{"compound": "Ge1 Nb5", "space_group": "P6̄2m", "method": "hybrid DFT (HSE06)", "DOS near EF (about ±0.2 eV) [states/eV per atom]": 0.630}